According to rev-vdW-DF2, CH3CHO on Ir(111) has a shortest C–Ir bond length between adsorbate and surface of 2.11 angstrom, a shortest O–Ir bond length between adsorbate and surface of 2.16 angstrom, an intra-adsorbate C–H bond length of 1.10 angstrom, an intra-adsorbate C–C bond length of 1.51 angstrom and an intra-adsorbate C–O bond length of 1.43 angstrom.